Calculated properties

HSE06 on r²SCAN geometries run on non-crystalline InGaZnO₄, H atom (neighbours Ga at 1.55 Å (which has 3 O); nearest O at 2.72 and 2.81 Å) at interstitial H (charge -1; as H on metal; nearest metals Ga at 1.6 Å, Zn at 2.9 Å, Ga at 3.2 Å, In at 3.2 Å and Ga at 3.3 Å) (remark: such values missed their lab check, which had only other elements; a learned potential made the glass; usually not the lowest form at this charge) finished: C_Q (e²qQ/h) of ²H = 0.077 MHz, electric field gradient asymmetry parameter = 0.05